Simulation summary

Co5Ag3 (P1, #1), Au substitutional on Ag (Au_Ag) (next to 6 Ag and 6 Co), 1-in-12 replacement
functional: HSE
remark: doubtful: the cells may be in different spin or electronic states, so their differences needn't come from the stated change
density of states N(E) averaged over approximately EF ± 0.4 eV: 0.265 states/eV per atom
degree of spin polarisation around EF: -17.54 %
cell spin magnetic moment: 40.39 Bohr magnetons
highest spin moment of any atom: 2.224 Bohr magnetons

Rb2Cu2HfTe4 (C2/m, #12)
functional: HISS
density of states N(E) averaged over approximately EF ± 0.4 eV: 0.025 states/eV per atom

Ti5NbAl6 (Immm, #71)
functional: r²SCAN
density of states N(E) averaged over approximately EF ± 0.4 eV: 0.720 states/eV per atom

LaScPd6 (P4/mmm, #123), neutral Pd-site vacancy (V_Pd) (next to 8 Pd and 4 Sc), 32 atoms/cell
functional: HSE
density of states N(E) averaged over approximately EF ± 0.4 eV: 0.222 states/eV per atom

V2CoGa (P4/mmm, #123), neutral Co-on-Ga antisite defect (Co_Ga), 32 atoms/cell
functional: DFT-LDA
density of states N(E) averaged over approximately EF ± 0.4 eV: 1.106 states/eV per atom

GdOs2Si2 (I4/mmm, #139), Ru substitutional on Os (Ru_Os), 1-in-10 replacement
functional: HSEsol
density of states N(E) averaged over approximately EF ± 0.4 eV: 0.370 states/eV per atom
degree of spin polarisation around EF: -3.59 %
cell spin magnetic moment: 36.23 Bohr magnetons
highest spin moment of any atom: 7.141 Bohr magnetons

CrPt4 (C2/m, #12)
functional: GGA-PBEsol
density of states N(E) averaged over approximately EF ± 0.4 eV: 1.199 states/eV per atom
highest spin moment of any atom: 2.241 Bohr magnetons

CaCu2O3 (Pmmn, #59), H substitutional on O (H_O) (4-fold site), 16.7% H substitution
functional: GGA-PBEsol
density of states N(E) averaged over approximately EF ± 0.4 eV: 0.227 states/eV per atom

SrPt2In2 (P21/m, #11), La substitutional on Sr (La_Sr), 25% La substitution
functional: r²SCAN
density of states N(E) averaged over approximately EF ± 0.4 eV: 0.464 states/eV per atom

tetragonal VIr, Ni substitutional on Ir (Ni_Ir), 1-in-16 replacement
functional: HSE
remark: doubtful: the cells may differ in a second way, such as a distortion that only some of them made, so their differences needn't come from the stated change
density of states N(E) averaged over approximately EF ± 0.4 eV: 0.592 states/eV per atom

SrIrZn2 (P63/mmc), Au substituting for Zn, 1 in 16
functional: GGA-PBEsol
density of states N(E) averaged over approximately EF ± 0.4 eV: 0.508 states/eV per atom

Sn4P7N (R3, #146)
functional: SG4
density of states N(E) averaged over approximately EF ± 0.4 eV: 0.259 states/eV per atom

CaLa4Te5 (I4/mmm, #139), neutral La-on-Te antisite defect (La_Te) (next to 4 Ca and 2 La), 50 atoms/cell
functional: DFT-LDA
density of states N(E) averaged over approximately EF ± 0.4 eV: 0.568 states/eV per atom

HfTa2VC3 (R3m, #160), neutral Ta-site vacancy (v_Ta) (site 1 of 2), 28 atoms/cell
functional: DFT-LDA
density of states N(E) averaged over approximately EF ± 0.4 eV: 0.532 states/eV per atom

Zr6InC (R-3)
functional: HISS
density of states N(E) averaged over approximately EF ± 0.4 eV: 0.575 states/eV per atom

TaFe2Ni9 (P4/mmm, #123), neutral Ni-site vacancy (V_Ni) (site 2 of 4), 48 atoms/cell
functional: r²SCAN+rVV10
density of states N(E) averaged over approximately EF ± 0.4 eV: 0.530 states/eV per atom
degree of spin polarisation around EF: -47.25 %
cell spin magnetic moment: 41.03 Bohr magnetons
highest spin moment of any atom: 3.323 Bohr magnetons